TaW$_3$S$_8$ (space group P$\bar{6}$m2)
functional: HSE06 hybrid DFT
computed bandgap: 0.00 eV